Compound & Space group & Case & Method & Result & experiment \\
\hline
ScInN₂ & P4̄m2, tetragonal & - & WC & harmonic mean of the directional hole effective masses 1.110 m_e & - \\
MgBeSe₂ & P3m1, trigonal & - & DFT-PBEsol & harmonic mean of the directional hole effective masses 0.529 m_e; arithmetic mean of the Voigt and Reuss shear moduli 23.17 GPa; polycrystalline Young's modulus (Hill) 61.37 GPa; stiffness matrix element C11 88.50 GPa; stiffness matrix element C12 39.44 GPa & - \\
wurtzite cadmium(II) selenide & P6₃mc, hexagonal & 1 GPa & revPBE & harmonic mean of the directional hole effective masses 0.211 m_e & CdSe (P63mc) at ambient pressure: hole mass 0.6 m_e (density-of-states) \\
zinc-blende BP & F-43m & at 2 GPa & TPSS & harmonic mean of the directional hole effective masses 0.289 m_e & - \\